According to r²SCAN, Sr2Au4GaSn3 [P-4m2] has a N(EF) including spin-orbit coupling of 0.38 per eV per atom.

According to r²SCAN, LaZrS3 [#63] has a λ at the reflectance dip of 570 nm and a reflectivity at the dip wavelength of 15 %.

At the HSE level, Na2LiInP2 [Ibam] shows a calculated Eg^dir of 1.81 eV and a calculated band gap in the presence of spin-orbit coupling of 1.79 eV.

At the r²SCAN level, La2Pt4CuSb3 [#115] shows an electronic DOS at the Fermi energy of 0.39 per eV per atom.

According to r²SCAN+U, CrPaZrO6 [#163] has an electron effective mass in the ab plane of 2.2 m₀ and an electron effective mass me* along the c direction of 2.1 m₀.

According to r²SCAN+U+rVV10, TlAgMn2Br8 [#147] has a magnitude of CQ(Mn) of 1.78 MHz and a Mn NQR frequency ν_NQR (highest line) of 0.533 MHz.

At the r²SCAN level, V4AuGeC2 [#187] shows a bulk modulus of 201 GPa.

According to r²SCAN, trirutile magnesium bismuthate has a principal component of the electric field gradient at the bismuth site of -12.8 ×10²¹ V/m², a (Vxx − Vyy)/Vzz at the Bi site of 0.82, a magnitude of CQ(Bi) of 131 MHz, a Bi NQR frequency ν_NQR (highest line) of 20.6 MHz, a principal component of the electric field gradient at the magnesium site of 0.67 ×10²¹ V/m² and a (Vxx − Vyy)/Vzz at the Mg site of 0.63.